Computed values

* clean anatase TiO$_2$(101), surface Ti atom (bonded to 5 O and H; 0.8 Å below the adsorbate-free surface's top heavy atom) beside intact adsorbed SiHMe3, adsorbed at a surface density of 0.86 × 10¹⁴ per cm²: r²SCAN ΔSCF on r²SCAN+rVV10 geometries (remark: its lab check passed, but had no case like this; less sure for a transition metal in a compound) XPS chemical shift of Ti 2p3/2 from the substrate component -0.12 eV, Ti 2p3/2 initial-state shift vs. the substrate line -0.31 eV, final-state contribution to the Ti 2p3/2 core-level shift relative to the substrate peak 0.19 eV